ordered Ga₀.₇₅Al₀.₂₅As₀.₇₅Sb₀.₂₅ [Pmm2] was studied in GFN1-xTB (tight binding), where its elastic Debye temperature equals 245.9 K. ordered Sn₀.₂₅Si₀.₂₅Ge₀.₅ [P3m1] (under 1.5 GPa) was studied in GFN1-xTB (tight binding), where its volume equals 24.8 Å³/atom. Within r²SCAN, LaPd2As2 [I4/mmm] (+3% biaxial strain in the (001) plane) is found to have a strain normal to the (001) plane of -3.460 %. An atomically thin sheet of SnTiS₄ (biaxial strain ε∥ = -3%) was studied in MACE-MPA-0 (machine-learned potential), where its energy relative to the unstrained cell equals 18.43 meV/atom and its mean in-plane stress, positive in tension equals -2.850 N/m. Within PBEsol, SiSn [F-43m] is found to have a volume of 27.0 Å³/atom. Within HSE06@PBE, PF₅ [P6₃/mmc] is found to have a calculated band gap of 10.09 eV. AuV₃ [Pm3̄n] (at the lattice parameters of V₃Co) was studied in PBEsol, where its density of states within about 0.2 eV of the Fermi level equals 1.532 states/eV per atom and its largest spin moment on one atom equals 0.000 μB. ordered K₂LiAs₀.₅P₀.₅ [Amm2] was studied in PBE, where its longest distance from Li to its first shell of neighbours equals 2.490 Å.